Calculated properties

Calculations on a shorted capacitor of polar (Pca21) HfO2 (001) between W(110) electrodes (8 cation planes thick, bcc W strained to fit the film, abrupt single-domain model, polarization counted from cubic fluorite, with 1 O removed for each outermost cation at its top interface, polarized away from the top interface) with RPBE on r2SCAN+rVV10 geometries (remark: not checked against measurements; includes any change in the interface's reconstruction) yield a relative formation energy ΔE_f (stoichiometric interface as zero, O₂ reservoir at 0 K, uncorrected) of 3.62 eV per O removed.